Computed values

r2SCAN run on diffusion of the pair of substitutional As and a vacancy on Si sites along the (112)[1-10] symmetric tilt grain boundary in C11b WSi2 (remark: not checked against measurements) finished: ΔE_seg (reference: same defect in bulk WSi2, negative = segregation favored) = -1.83 eV